formula & symmetry & system & method & remark & result \\
\hline
RuAl2 & I4/mmm & +0.75% biaxial strain in the (100) plane & DFT (r2SCAN) & - & energy difference ΔE with respect to the unstrained lattice 1.614 meV/atom; ⟨σ$_{∥}$⟩ (tension positive) 2.602 GPa \\
ZrTi2Pt3Si3 & P3m1 & -1% biaxial strain in the (0001) plane & PET-OMat-S+D3(BJ) (machine-learned potential) & - & energy difference ΔE with respect to the unstrained lattice 3.305 meV/atom; ⟨σ$_{∥}$⟩ (tension positive) -3.132 GPa \\
Sc4Pt3Zn & P4/mmm & +1.6% biaxial strain in the (001) plane, other dimensions held & DFT (r2SCAN) & doubtful & energy difference ΔE with respect to the unstrained lattice 8.083 meV/atom \\
hexagonal MnNi$_{6}$Zn & P$\bar{6}$m2 & -3.6% uniaxial strain along [1-100], other dimensions held & DFT (r2SCAN) & doubtful & energy difference ΔE with respect to the unstrained lattice 14.65 meV/atom \\
monoclinic In$_{2}$Ga$_{4}$Te$_{5}$Se & Cm & -1.5% biaxial strain in the (010) plane & PET-MAD-S 1.6+D3(BJ) (machine-learned potential) & - & energy difference ΔE with respect to the unstrained lattice 2.462 meV/atom; ⟨σ$_{∥}$⟩ (tension positive) -0.856 GPa \\
monoclinic B$_{5}$N$_{3}$As$_{2}$ & Cm & +1% biaxial strain in the (001) plane & MACE-MPA-0 (machine-learned potential) & doubtful: it relaxed to a cell whose proportions differ from the given one's by over 8% & energy difference ΔE with respect to the unstrained lattice 1.736 meV/atom; ⟨σ$_{∥}$⟩ (tension positive) 3.172 GPa \\
monoclinic B$_{6}$P$_{5}$As & Cm & +3.38% shear strain between [001] and [010] & PET-MAD-S 1.6 (machine-learned potential) & - & energy difference ΔE with respect to the unstrained lattice 6.565 meV/atom; shearing stress (τ) 5.236 GPa \\
triclinic SnAu$_{2}$H$_{8}$ & P$\bar{1}$ & +0.8% uniaxial strain along [100] & rev-vdW-DF2 & - & energy difference ΔE with respect to the unstrained lattice -0.006 meV/atom; σ (uniaxial, tension positive) 0.234 GPa \\